amorphous HfO2 with 6.7 OH/nm², GaCl3 adsorbed on a full inhibitor layer of (dimethylamino)trimethylsilane (bound by SiMe3(NMe2) + H* → SiC3H9* + C2H7N; 2.5 per nm²), less one molecule per cell,, 10 Pa gas pressure, 1.19 nm² cell by transition-state theory on optB88-vdW//r²SCAN+rVV10 (remark: not checked against measurements; one patch of a glass that a learned potential made; with estimated vibrations) → log₁₀ of the equilibrium fractional surface coverage of the undissociated molecule at 250 °C, reactions excluded 0.0
dried a-SiO2 with strained, exposed Si sites and 1.4 free OH/nm², reaction C6H6N* + H2 → aniline + H* at a full inhibitor layer of aniline (bound by aniline → C6H6N* + H*; 1.4 per nm²), A = 1.45 nm² per cell by rev-vdW-DF2//r²SCAN+rVV10 (remark: r2SCAN+rVV10 missed its lab check on layers' densities and losses; a higher saddle may lie on the way; a lower path may exist; one patch of a glass that a learned potential made; the slab has a lower form) → ETS − EIS, with the adsorbed state as initial state (IS) 2.32 eV, ETS relative to the separated reactants 2.25 eV
bare Mo(110) slab, reaction InCp → In* + C5H5* (InCp = (cyclopentadienyl)indium) at a full inhibitor layer of (dimethylamino)trimethylsilane (bound by SiMe3(NMe2) → SiC5H14N* + ½ H2; 2.0 per nm²), less one molecule per cell,, A = 1.54 nm² per cell by optB88-vdW//r²SCAN+rVV10 (remark: not checked against measurements) → ETS relative to the separated reactants -1.84 eV, ETS − EIS, with the adsorbed state as initial state (IS) 0.18 eV, transition-state energy difference between the inhibited and uninhibited surfaces (inhibited − uninhibited, each at its best site) 0.38 eV, ΔE_rxn (separated reactants → adsorbed products) -2.53 eV
pristine TiN(100), Mo(CO)6 adsorbed on a full inhibitor layer of trichloro(propyl)silane (bound by Si(nPr)Cl3 → SiC3H7Cl2* + Cl*; 1.7 per nm²), less one molecule per cell,, A = 1.78 nm² per cell by rev-vdW-DF2//r²SCAN+rVV10 (remark: not checked against measurements; its electronic state is in doubt) → energy change on adsorption of the intact molecule (negative if bound) -1.00 eV
amorphous MoO3 with 4.1 OH/nm² (model of the native oxide on Mo), reaction C4H9S* + H2 → BuSH + H* at a full inhibitor layer of butanethiol (bound by BuSH + OH* → C4H9S* + H2O; 4.1 per nm²), A = 1.46 nm² per cell by optB88-vdW//r²SCAN+rVV10 (remark: r2SCAN+rVV10 missed its lab check on layers' densities and losses; a lower path may exist; one patch of a glass that a learned potential made) → ETS − EIS, with the adsorbed state as initial state (IS) 1.42 eV, ETS relative to the separated reactants 1.32 eV
4H-SiC(0001), with one H on each top Si atom, reaction Si-H* + Mo(PhEt)2 → Si-Mo(PhEt)(PhEt·H)* (Mo(PhEt)2 = bis(ethylbenzene)molybdenum), 0.98 nm² cell by HSE06-D3(BJ)//r²SCAN+rVV10 (remark: r2SCAN+rVV10 missed its lab check on barriers; a higher saddle may lie on the way; a lower path may exist; a structure isn't fully relaxed; crowded by its periodic images; on the hexagonally stacked one of this polytype's two terraces; other bonds change too) → ETS relative to the separated reactants 2.05 eV
bare Co(0001) slab, reaction [C5H7O2]* + CoCp(CO)2 → [C5H7O2]Co(C5H5)(CO)* + CO (CoCp(CO)2 = dicarbonyl(cyclopentadienyl)cobalt) at a full inhibitor layer of acetylacetone (enol) (bound by Hacac → C5H7O2* + ½ H2; 2.7 per nm²), less one molecule per cell,, 10 Pa gas pressure, 1.47 nm² cell by transition-state theory on r²SCAN+rVV10 (remark: not checked against measurements; from a constrained structure, not a true saddle; with estimated vibrations) → log10 of the first-order pre-exponential factor for reaction of the adsorbed species in s⁻¹ at 250 °C 13.1, lg(k/s⁻¹) for the reaction starting from the adsorbed state, 250 °C 3.7
amorphous WO3 with 4.1 OH per nm² (a model of tungsten's native oxide), tetrakis(dimethylamido)molybdenum adsorbed, 1.46 nm² cell by HSE06-D3(BJ)//r²SCAN+rVV10 (remark: not checked against measurements; one patch of a glass that a learned potential made) → energy change on adsorption of the intact molecule (negative if bound) -1.29 eV
wurtzite CoO(0001) with 5.7 bridging OH per nm² (a model of cobalt's native oxide), MoO2Cl2 adsorbed on a full inhibitor layer of butanethiol (bound by BuSH + OH* → C4H9S* + H2O; 5.7 per nm²), 1.40 nm² cell by rev-vdW-DF2//r²SCAN+rVV10 (remark: not checked against measurements; this method nearly closes the oxide's gap) → energy change on adsorption of the intact molecule (negative if bound) -0.31 eV
bare Cu(111), reaction [C4H9S]* + Si(NCO)4 → NCO* + [C4H9S]Si(NCO)3 at a full inhibitor layer of butanethiol (bound by BuSH → C4H9S* + ½ H2; 6.1 per nm²), 1.48 nm² cell by r²SCAN+rVV10 (remark: not checked against measurements; a surface atom is drawn up, over an unknown barrier; an inhibitor lifts off the surface, over an unknown barrier; from a constrained structure, not a true saddle) → ETS relative to the separated reactants 4.03 eV, ETS − EIS, with the adsorbed state as initial state (IS) 4.44 eV
bare W(110) slab, WF6 adsorbed on a full inhibitor layer of aniline (bound by aniline → C6H6N* + ½ H2; 2.7 per nm²), 10 Pa gas pressure, 1.48 nm² cell by transition-state theory on optB88-vdW//r²SCAN+rVV10 (remark: not checked against measurements; the adsorbed precursor is ionized, so this holds only at about one per cell; with estimated vibrations) → log₁₀ of the equilibrium fractional surface coverage of the undissociated molecule at 400 °C, reactions excluded -3.5
bare Ru(10-10), reaction Hf(NMe2)4 → Hf(NMe2)3* + NMe2* (Hf(NMe2)4 = tetrakis(dimethylamido)hafnium), 0.92 nm² cell by r²SCAN+rVV10 (remark: crowded by its periodic images; r2SCAN+rVV10's magnetism here may be an artefact) → Hf–N separation at the saddle point for the bond that breaks 3.43 Å, lower limit of the transition-state imaginary frequency 98 cm^-1